First-principles data

Ru(0001) surface with a 1/4 ML p(2×2) oxygen adlayer in hcp hollow sites, C atom (bonded to 3 H and N; one of 8 alike) of intact adsorbed Zr(NMe2)4, coverage 0.99 per nm²
functional: PBEsol ΔSCF on r2SCAN+rVV10 geometries
remark: not checked against measurements
core-level C 1s binding-energy shift (relative to C bonded to 3 H and N in gaseous Zr(NMe2)4, a mean over 8 such atoms, after adding the adsorbate-free surface's work function): -0.96 eV

the reactant complex of the gas-phase abstraction Mo((CH3)3CN)2Cl2 + OH → Mo(CH3C(CH2)(CH3)N)((CH3)3CN)Cl2 + H2O, doublet
functional: PW6B95-D3(BJ)//ωB97X-D3(BJ)
remark: not checked against measurements
enthalpy at 298 K relative to the separated reactants: -126.6 kJ/mol

reaction TiCpCl3(g) + 3 SiH4(g) → TiSi2(s) + CpH(g) + SiCl2(g) + 5 H2(g) + HCl(g)
functional: rev-vdW-DF2
remark: this method missed its lab check, putting depositions too far uphill
electronic reaction energy: 2.58 eV
reaction free energy with each gas at 1 bar (200 °C): 0.12 eV
reaction free energy with each gas at 1 bar (300 °C): -0.35 eV
reaction free energy with each gas at 1 bar (400 °C): -0.83 eV

(101) face of alpha-cristobalite SiO<sub>2</sub> carrying 4.9 hydroxyls per square nanometre as single silanols, S atom (in C8H19MoN2S; bonded to H and Mo; accepting an H bond from O) of the adsorbed product of the step O-Mo(NtBu)2(NMe2)* + H2S → O-Mo(NtBu)2(SH)* + HNMe2 (earlier: Mo(NtBu)2(NMe2)2 binds at O-H and loses NMe2 as HNMe2), coverage 0.61 per nm²
functional: r2SCAN ΔSCF on r2SCAN+rVV10 geometries
remark: its lab check passed, but had no case like this; the product may have lower forms
core-level S 2p3/2 binding energy (from the vacuum level of the adsorbate-free surface, calibrated to one measured line): 168.14 eV

a parallel bilayer of GaSe-type AlSe on HfSe2 in AbC AbbA stacking, sites lettered from the bottom, anions in capitals, strained to a common lattice
functional: DFT (LDA)
remark: not checked against measurements
valence band maximum relative to the vacuum above: -5.478 eV
conduction band minimum relative to the vacuum above: -5.153 eV

zinc-blende ZnS in F-43m, vacancy of S next to interstitial H, charge +1, atom: S with 4 Zn at 2.25 to 2.37 Å, 3.8 Å from the defect
functional: PBEsol ΔSCF on r2SCAN geometries
remark: such values missed their lab check, which had only other elements
core-level S 2p binding-energy shift (relative to the perfect crystal): 0.53 eV

amorphous In-Zn-O with In:Zn = 1:5, O atom (neighbours Zn at 1.94 Å (which has 4 O), Zn at 1.94 Å (4 O), Zn at 2.10 Å (5 O), In at 2.23 Å (6 O)), defect-free, quenched sample 3, 1 eV broadening, energy scale calibrated to ZnO's measured peak
functional: r2SCAN with a full core hole
remark: such values missed their lab check; a learned potential made the glass
onset of the O K-edge absorption (where the cross-section reaches 0.25 Mb): 532.06 eV
centroid of the O K-edge absorption (over 528 to 548 eV): 538.50 eV
peak energy of the O K-edge absorption (1st of 3 peaks): 534.6 eV
peak energy of the O K-edge absorption (2nd of 3 peaks): 537.7 eV
peak energy of the O K-edge absorption (3rd of 3 peaks): 543.6 eV

BeCu in No. 221, cleavage along the (110) plane, cut between atomic planes 1.89 Å apart, with Cu and Be outermost on both sides
functional: r2SCAN+rVV10 on r2SCAN geometries
remark: not checked against measurements
relaxed work of separation (both faces together, in the 1×1 cell): 4.38 J/m²
rigid work of separation (both faces together, unrelaxed): 4.40 J/m²
peak traction (in rigid separation, estimated at r2SCAN's peak opening): 29.3 GPa